DFT results

the gas-phase ion-pair formation e⁻ + Zr(OEt) → Zr⁺ + OEt⁻ + e⁻ | r2SCAN-D4//ωB97X-D3(BJ) (remark: not checked against measurements; an atom's spin-orbit lowering may be too small) | thermodynamic energy threshold E_thr at 0 K 9.54 eV
Mg and Hf co-doped wurtzite AlN (16.7% and 16.7% of cation sites, respectively), (0001) layer biaxially strained by -1%, one Al₃₂Mg₈Hf₈N₄₈ quasirandom cell, no configurational averaging | LDA (remark: the same calculation in HSE06 missed its lab check) | theoretical band gap (counting any defect levels) 2.26 eV
amorphous SiO2 with 4.1 OH per nm², HfCl4 adsorbed on a full inhibitor layer of trimethoxy(propyl)silane (bound by Si(nPr)(OMe)3 + H* → SiC5H13O2* + CH4O; 2.8 per nm²), less one molecule per cell,, 1.45 nm² cell, gas at 10 Pa | transition-state theory on ωB97M-V//r2SCAN+rVV10 (remark: not checked against measurements; one patch of a glass that a learned potential made; the slab has a lower form; with estimated vibrations) | log10(equilibrium coverage) of the molecularly adsorbed species at 250 °C, as a fraction of sites and with reactions neglected -0.4
ion-pair production in the gas phase (e + AlF₂(NH₂) → AlF(NH₂)⁺ + F⁻ + e) | B2GP-PLYP-D3(BJ)//ωB97X-D3(BJ) (remark: not checked against measurements) | thermodynamic energy threshold E_thr at 0 K 10.96 eV